Calculations on Al3PAs2 (I-4m2) (on the lattice of Ga3PAs2) with GFN1-xTB (tight binding) yield an isotropic shear modulus μ (Hill approximation) of 27.66 GPa, a Hill Young's modulus E_H of 67.89 GPa, an elastic stiffness coefficient c11 of 83.19 GPa, an elastic stiffness coefficient c12 of 13.46 GPa, an elastic stiffness coefficient c13 of 28.12 GPa and an elastic stiffness coefficient c33 of 67.50 GPa. Calculations on lead zirconate titanate 50/50 (P4mm) with PBE yield a volume per atom of 14.1 Å³ per atom. Calculations on FeCu4 (R-3m) with PBE+rVV10L (remark: doubtful: it includes the strain energy of another functional's geometry) yield a formation enthalpy of 0.07 eV/atom. With HSE06@PBE, we obtain for Li4PbSe2I2 (P4/mmm) (uniaxial [100] strain of +2.4%) a calculated energy gap of 1.31 eV. Calculations on SnGe4Si (P3m1) with PBE yield a volume per atom of 25.2 Å³ per atom. Calculations on Ti2Nb2VN5 (R3m) (+1% (0001) biaxial strain) with LDA yield a cell length a of 3.007 Å, a lattice constant c of 36.55 Å, a ρ of 7.005 g cm⁻³, a mean NN distance of 2.101 Å, a minimum distance from V to its nearest neighbors of 2.057 Å and a distance from vanadium to the furthest atom in its first coordination sphere of 2.082 Å. Calculations on TiTa3NbC5 (Imm2) with PBE yield a volume per atom of 11.0 Å³ per atom. With PBE, we obtain for AuTe2Cl (Cmcm) (+1% uniaxial deformation along [100], cell otherwise fixed) an E(ε) − E(0) of 0.822 meV atom⁻¹ and a σ (uniaxial, tension positive) of 0.961 GPa. With PBE, we obtain for Ga2Al2PAs3 (Cm) a hole effective mass (harmonic mean over directions) of 0.185 m₀. With PBEsol, we obtain for HfNbN2 (C2) a calculated energy gap of 0.00 eV. With PBE, we obtain for InGa2AlO6 (R3) (uniaxial [1-100] strain of -1.5%) an E(ε) − E(0) of 1.928 meV atom⁻¹ and a σ (uniaxial, tension positive) of -3.770 GPa. With PBEsol, we obtain for an ultrathin sheet of ordered GeS0.5Se1.5 a formation enthalpy of -0.16 eV/atom.